DFT results

[r²SCAN] VCo (space group Pm-3m): magnetization M = 0.98 μB/atom
[r²SCAN] tetragonal Ag2CdO4 (space group I41/amd): magnetization M = 0.00 μB/atom
[r2SCAN+rVV10] Mg3HgTe4 (space group I-42m): magnetization M = 0.00 μB/atom
[r²SCAN] monoclinic AsBiLa2O12V2 (space group C2/c): magnetization M = 0.00 μB/atom
[r²SCAN] RhPd2Sn4 (space group R-3m): magnetization M = 0.00 μB/atom
[r²SCAN] orthorhombic B2CaGaHO6 (space group Pna21): magnetization M = 0.00 μB/atom
[PBEsol] rhombohedral Mg12N3Sc2 (space group R-3m): magnetization M = 0.00 μB/atom
[r²SCAN] rhombohedral Co3Si4Tc (space group R3): magnetization M = 0.25 μB/atom